First-principles data

When trigonal Al2Nb3ZrC2 in P3m1 is calculated with r2SCAN, the volume per atom is 15.2 Å³/atom.
We ran HISS+SOC on tetragonal PtNb2 in I4/mcm (+1.6% biaxial strain in the (001) plane) and found that its volume per atom is 17.8 Å³/atom.
When cubic AlAu in P213 is calculated with EAM (force field), the volume per atom is 17.5 Å³/atom.
When cubic InRh2Zn in Fm-3m is calculated with r²SCAN+SOC, the volume per atom is 14.9 Å³/atom.